First-principles data

Calculations on the (100) surface of SrCuGe3 in I4mm with r²SCAN yield an E$_{vac}$ − E$_{F}$ of 3.71 eV.

Calculations on PtAl$_{35}$N$_{36}$ in P3m1 with r²SCAN yield a net spin moment of 0.00 μB/atom.

Calculations on Er$_{3}$Pd$_{2}$CuIn$_{3}$ in P-62m with r²SCAN yield an E$_{f}$ of -0.80 eV atom⁻¹.

With RPBE, we obtain for a hexagonal Mn$_{5}$Si$_{3}$(0001) slab an energy of hydrogen adsorption with the revised Perdew–Burke–Ernzerhof (RPBE) functional of -0.65 eV.

With r²SCAN, we obtain for Pt3Bi2Se2 in I213 a net spin moment of 0.00 μB/atom.

With HSE06, we obtain for Cu$_{2}$CdSiSe$_{3}$S in Pmn2$_{1}$ a calculated energy gap of 1.83 eV.

Calculations on the (131) surface of Ta3GaN in Cmcm with r²SCAN yield an E$_{surf}$ of 2.15 J/m2.

Calculations on a neutral magnesium vacancy in Mg$_{4}$CdSe$_{5}$ in P3m1 with r2SCAN+rVV10 (remark: unsure) yield a total magnetic moment change ΔM upon vacancy formation of 0.00 μ_B.